DFT results

At the HSE06 level, SrCs₄H₆ (R-3c) shows a calculated least direct gap of 3.98 eV, a density of 3.28 g/cm³ and an energy above competing phases of 28 meV/atom.
According to HSE06, GdHCl₂ (P6₃/mmc) has a calculated least direct gap of 5.34 eV.
According to HSE06, Cs2ZrO3 (Cmcm) has a calculated least direct gap of 5.42 eV.
At the HSE06 level, Au₂Sr₅O₈ (I4/mmm) shows a calculated least direct gap of 2.98 eV and a calculated band gap with spin-orbit coupling of 2.96 eV.